Cu substituting for Si at the (011) twin boundary in MnP-type NiSi, 3.01 solute atoms per nm² by r2SCAN (remark: the solute's site lies off the boundary plane) → minimum Cu–Ni separation 2.32 Å, minimum Cu–Si separation 2.46 Å, Q_Bader of solute Cu 0.03 e, extra boundary-normal displacement of the grains compared with the clean boundary (positive = expansion) -0.10 Å
zircon (ZrSiO4), Al_Si defect, spin magnetic moments of 1 and 0 μB in charge states 0 and -1, respectively by DD-r²SCAN (remark: the same atoms are lower as another defect; such values missed their lab check) → vertical emission energy for radiative capture of an electron by the defect in charge state 0 4.84 eV, vertical optical ionization energy, electron to the conduction band, initial charge state -1 7.47 eV, vertical transition energy for radiative hole capture, initial charge state -1 0.21 eV, vertical photoionization energy for hole emission from charge state 0 2.84 eV
wurtzite GaN [P63mc], As on N's site next to Mn on Ga's site, charge 0, spin 2, about C3v symmetry, nucleus: Ga with 4 N at 1.92 to 1.96 Å, 3.26 Å from the atom with the most spin, mean of 6 alike by HSE06 (remark: the isotropic part lacks core polarization) → isotropic hyperfine parameter a(⁶⁹Ga) 16.7 MHz, Ga-69 dipolar hyperfine constant A_dip (A∥ = A_iso + 2A_dip) 1.04 MHz
bare ruthenium (0001) substrate, band of the symmetric Ru-F stretch of F bonded to three Ru (one mode per cell) at the reacting site before the step WF5* → WF4* + F* (earlier: WF6 dissociates at its bond to F), slab model with a cell area of 1.0 nm² by rev-vdW-DF2 → bond length averaged over the stretching bonds 2.255 Å
beta-gallium oxide [C2/m, monoclinic], Zn_Ga-Hf_Ga associate, charge 0, on the Ga site with 6 O at 1.94 to 2.07 Å, atom: Hf with 6 O at 1.97 to 2.19 Å, part of the defect by r²SCAN ΔSCF (remark: such values missed their lab check, which had only other elements; the frozen core may make Hf's shifts 10 to 20% too large) → Hf 4f XPS chemical shift vs. Hf on the Ga site (q = +1) -0.56 eV, initial-state Hf 4f binding-energy shift with respect to the Hf_Ga defect with charge +1 -0.56 eV, core-hole screening contribution to the Hf 4f binding-energy shift with respect to substitutional Hf_Ga with charge +1 0.00 eV
single Zn adatom on the Rh(100) surface by r²SCAN+rVV10 (remark: the program warned about an electronic state) → shortest distance to an Rh atom at the transition state of the lowest-barrier hop 2.42 Å, saddle-point height over the outermost atom of the clean surface, lowest-energy hopping path 1.98 Å, QTAIM (Bader) charge at the saddle point of the lowest-barrier hop 0.32 e, magnitude of the adatom's Hirshfeld spin moment at the transition state of the lowest-barrier hop 0.00 Bohr magnetons
oxygen vacancy close to the Si(001)–SiO2 interface in structural model 3, at a depth of 4.2 Å in amorphous SiO2 from interface 1, 2-fold coordinated by Si by r2SCAN (remark: one site in one model; one charge is only metastable; the same calculation in HSE06 missed its lab check) → ε(+2/+1) − E_VBM, Si -0.95 eV, ε(+2/0) − E_VBM, Si -1.97 eV, ε(+1/0) − E_VBM, Si -2.99 eV
the transition state of the gas-phase abstraction ScCp2Cl + CH3 → ScCp2 + CH3Cl, doublet path by ωB97X-D3(BJ) → imaginary frequency magnitude 691 cm-1, additional inter-reactant Sc–C bond distance 3.82 Å, Mayer bond order of the additional Sc–C bond between the two reactants 0.17, Hirshfeld partial charge summed over the first reactant's atoms -0.03 e, excess of spin-up over spin-down electrons on the first reactant's atoms 0.63
amorphous indium gallium zinc oxide with an atomic ratio of In:Ga:Zn = 5:1:3, O atom (neighbours In at 2.05 Å (which has 5 O), Zn at 2.05 Å (4 O), Zn at 2.06 Å (4 O), In at 2.16 Å (5 O); 2.5 Å from the defect) at an O vacancy (charge +2; the missing O was bonded to 2 In and 2 Zn; nearest metals In at 2.3 Å, In at 2.5 Å, Zn at 2.5 Å, Zn at 2.7 Å and Zn at 2.8 Å) by HSE06 ΔSCF on r²SCAN geometries (remark: not checked against measurements; a learned potential made the glass; includes a lasting rearrangement of the glass; without the cell's charged background, about 0.2 eV higher per unit of positive charge) → XPS chemical shift ΔEb of the O 1s level relative to its mean in the defect-free film 0.92 eV
cubic cadmium telluride, Ti_i defect by HSE06 (remark: a lower state may be missing; spin-orbit coupling matters here, and is left out; less sure for a partly filled d or f shell; this method missed its lab check) → (+/2+) double donor level above the valence band 1.17 eV, (+/2+) double donor level below the conduction band 0.41 eV
Si0.5Ge0.5(100)-(2×1) with one F per dimer atom, etch step F(g) → F (on its neighbour Si), with the surface's Si-Si parted (the first reaction of F• near the Ge-Si back bond of (*Ge)(*Si)(*SiF)GeF), near the site: one Si atom starts bonded to Si at 2.34, Si at 2.37, Si at 2.37, Ge at 2.40 Å, 1.22 nm² cell by r²SCAN+rVV10 (remark: one random arrangement of the alloy) → zero-point contribution to the reaction energy, referenced to the separated reactants and taken to the product 0.05 eV
abstraction reaction RhH(PF3)4 + H → Rh(PF3)4 + H2 in the gas phase by ωB97X-D3(BJ) → distance between the Rh and H atoms of the reacting bond in the first reactant 1.59 Å, Mayer bond order of the first reactant's reacting rhodium–hydrogen bond 0.77, net charge on the Rh atom in reactant 1 by Hirshfeld partitioning -0.02 e
antipolar orthorhombic (Pbca) ZrO2 with Sc on 3.12% of the cation sites and V on 3.12% of the cation sites, stress-free, one quasi-random Zr30ScVO64 cell by PBEsol (remark: not checked against measurements) → energy above the polar orthorhombic phase (Pca2_1) -4.1 meV per formula unit
4H-silicon carbide, S_Si defect, 4H polytype, charge -1, spin 1/2, on the quasi-cubic site of Si, about Cs symmetry, nucleus: C with 4 Si at 1.88 to 1.92 Å, 3.14 Å from the atom with the most spin by r²SCAN on HSE06 geometries (remark: in a test radical the isotropic part was over 25% off the all-electron value) → A_iso(¹³C) 44.9 MHz, dipolar ¹³C hyperfine coupling constant T (A∥ = a_iso + 2T) 0.90 MHz
c-boron nitride, Mn_B defect, charge -1, spin 5/2, about Td symmetry, nucleus: Mn with 4 N at 1.86 Å, part of the defect and with the most spin by DD-PBE0 on HSE06 geometries (remark: not checked against measurements) → ⁵⁵Mn quadrupole coupling constant CQ 0.00 MHz
o-hafnium oxide [Pca2_1, orthorhombic], Si_Hf-F_O associate, charge 0, spin 1/2, on the O site with 3 Hf at a mean 2.10 Å, about C1 symmetry, nucleus: O with 1 Si at 1.69 Å and 2 Hf at 2.17 to 2.34 Å, 1.69 Å from the atom with the most spin by r²SCAN on HSE06 geometries (remark: this charge is never the stable one; the electron may be partly the host's own) → ¹⁷O nuclear quadrupole coupling e²Qq/h -3.75 MHz, Voronoi spin population of the atom 0.069 electrons
an extra C atom in amorphous Ta50C25N25, in one cell, at the highest saddle of the easiest endless path, with nearby atoms C 1.33, Ta 1.96, Ta 2.23, Ta 2.34 Å away, without zero-point energy by r2SCAN (remark: not checked against measurements; exchange with the host's own atoms wasn't searched, and may be easier; for H in metallic glasses such barriers are mostly above the measured ones; a learned potential made the glass) → activation energy of permeation per atom, from diamond 2.70 eV, diffusivity activation energy (Ea) 3.24 eV
gaseous Ga(O2CH)3, name: tris(formato)gallium by binary-encounter-Bethe (BEB) theory on G0W0 levels//ωB97X-D3(BJ) (remark: not checked against measurements) → electron-impact total ionization cross section (TICS) at 100 eV 17.4 Å², electron-impact total ionization cross section (TICS) at 200 eV 15.3 Å², electron-impact total ionization cross section (TICS) at 500 eV 9.81 Å², electron-impact total ionization cross section (TICS) at 1000 eV 6.21 Å²
a free-standing (001) film of 6 cation layers cut from polar orthorhombic (Pca21) ZrO2, polar axis c, 1×2 cell, with 2 × (OH⁻ added on the positive face and H⁺ added on the negative face), doped with 1 Be for Zr and 1 O vacancy per 53 Å² cell, dopants in the outermost cation layer at the polarization's positive face by r²SCAN+rVV10 (remark: not checked against measurements; includes a lasting rearrangement of the host) → mean effective coordination number (ECoN) of Be 3.0, average bond length around beryllium 1.575 Å, average Bader charge of Be 1.73 e, minimum Be–oxygen vacancy separation 2.57 Å, mean Δ(bond vector) far from dopants 0.01 Å
the reaction HI* → H* + I* on Si-terminated NbSi2(10-12) precovered with 5.2 I per nm², 1.53 nm² cell by harmonic transition-state theory on optB88-vdW//rev-vdW-DF2 (remark: the same calculation in rev-vdW-DF2 missed its lab check on clean surfaces' barriers; the surface itself rearranges; any barrier to entering the layer is left out; the saddle is mainly another motion than the bond's breaking) → log10(reaction probability per collision from the gas) at 300 °C, site blocking by the layer ignored 0.0
MoP [P-6m2], (10-10) surface, WC-type structure, 16.8 Å slab, cut between atomic planes 1.87 Å apart, with P outermost on one side and Mo on the other, reconstructed in a cell of 6.36 × 6.47 Å, on the side cut with Mo outermost, for the P atom 0.71 Å below the outermost atom by r2SCAN (remark: r2SCAN probably overstates the clean faces' magnetism) → q_Bader -0.78 e, d_min(P-Mo) 2.385 Å
(111) surface of silicon with every outermost atom terminated by a single hydrogen atom, etch step (*Si)GeH(OH)2 + H(g) → *Si• + GeH2(OH)2(g) (H• breaking the last Ge-Si back bond, from the Ge side), lateral cell size: 1.15 nm² by r²SCAN+rVV10 (remark: its k-points omit Γ, so the gap may be too wide) → pre-reaction highest occupied energy level of the slab with respect to vacuum -5.11 eV, vacuum-aligned LUMO level of the starting slab -3.68 eV, top of the slab's occupied states relative to vacuum at the end of the step, with any evolved gas removed -5.06 eV, E_LUMO of the reacted slab (E_vac = 0, any gas product removed) -3.96 eV
ZnO(10-10) (wurtzite, clean surface), S atom (in SH; bonded to H, and to 2 Zn of the surface) of reacted H2S (split into SH (on Zn) and H (on O)), adsorbate coverage of 0.75 per nm² by PBEsol ΔSCF on r²SCAN+rVV10 geometries (remark: its lab check passed, but had no case like this; other products may be lower) → S 2p3/2 binding energy (referenced to the vacuum level of the adsorbate-free surface, calibrated to one measured line) 167.72 eV
cubic nickel disilicide (NiSi2) [Fm-3m, cubic], Pt diffusion by exchange with a vacancy, occupying the Si lattice site, associated with a missing Si atom by RPBE on r²SCAN geometries (remark: the same calculation in r2SCAN missed its lab check; a lower, disordered structure isn't counted; may not be converged with the cell's size; an upper bound) → Q at fixed vacancy concentration 1.74 eV
amorphous indium gallium zinc oxide with an atomic ratio of In:Ga:Zn = 2:1:1, O atom (bonded to 2 In, 1 Ga and 1 Zn; 3.83 Å from the defect) at interstitial H (charge +1; as a hydroxyl; nearest metals Zn at 2.5 Å, In at 2.6 Å, Zn at 2.7 Å, Ga at 2.9 Å and Zn at 2.9 Å) by LAK on r²SCAN geometries (remark: such values missed their lab check; a learned potential made the glass; includes a lasting rearrangement of the glass) → ¹⁷O quadrupole coupling C_Q (eQV_zz/h) -3.62 MHz
α-calcium fluoride, F_i-Na_Ca associate, energetically preferred configuration in each charge state by DD-r²SCAN (remark: not checked against measurements) → (0/+) donor level above the valence band 2.78 eV, pressure coefficient of the (+1/0) transition level relative to the valence band maximum -17 meV/GPa, pressure coefficient of the (+1/0) transition level relative to the conduction band, as depth below the CBM 88 meV/GPa
the gas-phase dissociative electron attachment e⁻ + WMe5 → WMe4⁻ + CH3 by CCSD(T)//ωB97X-D3(BJ) (remark: not checked against measurements) → minimum energy thermochemically required for the reaction at 0 K 1.48 eV
monoclinic (P21/c) ZrO2 with Si on 6.25% of the cation sites and Ce on 6.25% of the cation sites, stress-free, one quasi-random Zr28Si2Ce2O64 cell by r²SCAN+rVV10 (remark: not checked against measurements; the monoclinic phase is strongly distorted) → energy above the polar orthorhombic phase (Pca2_1) -46.4 meV per formula unit
bare iridium (111) substrate, band of the skeletal bend at N bonded to two C and two Ir (mixed with the skeletal bend at Ir bonded to 9 Ir and N; antisymmetric Ir-N stretch of N bonded to two C and two Ir; the 2nd highest in wavenumber of 3 such; one mode per cell) at the reacting site after the step Hf(NMe2)4 → Hf(NMe2)3* + NMe2*, slab model with a cell area of 1.0 nm² by rev-vdW-DF2 (remark: such values missed their lab check in r2SCAN+rVV10; the product may have lower forms) → harmonic vibrational wavenumber ν̃ 409 cm-1
AlN(10-10) with 1 ML NH2 atop surface Al and 1 ML H atop surface N (one per site), band of the N-C stretch of CH3 bonded to N (mixed with the N-C stretch of CH2 bonded to C and N; C-C stretch of CH3 bonded to C; the highest in wavenumber of 3 such; one mode per cell) at the reacting site after the step N-H* + Hf(NEtMe)4 → N-Hf(NEtMe)3* + HNEtMe, slab model with a cell area of 0.9 nm² by PBEsol (remark: not checked against measurements; the product may have lower forms; rough, from few k-points) → infrared band strength per cell, summed over the two in-plane axes 74 km/mol
tetragonal germanium dioxide, interstitial Br (Br_i) diffusion, path: the lowest for long-range travel along one line, charge +1 by HSE06 (remark: not checked against measurements) → barrier height for migration 0.79 eV, pressure derivative of the migration barrier, dE_m/dP -0.3 Å^3, biaxial strain sensitivity of the activation energy for migration, (001) plane, tension positive -42 meV/%, (∂Em/∂ε)_min over orientations, uniaxial stress along [100], tension positive -24 meV/%, largest (most positive) strain coefficient of the migration energy among orientations, under uniaxial tension along [100] 1 meV/%
amorphous In-Zn-O with In:Zn = 1:2, Zn atom (neighbours O at 1.92, 1.94, 1.98 and 2.00 Å; nearest metal Zn at 2.88 Å; 2.71 Å from the defect) at interstitial H (charge +1; as a hydroxyl; nearest metals Zn at 2.3 Å, Zn at 2.5 Å, Zn at 2.5 Å, In at 2.6 Å and Zn at 2.7 Å) by LAK ΔSCF on r²SCAN geometries (remark: not checked against measurements; a learned potential made the glass; without the cell's charged background, about 0.2 eV higher per unit of positive charge) → XPS chemical shift ΔEb of the Zn 2p level relative to its mean in the defect-free film 0.06 eV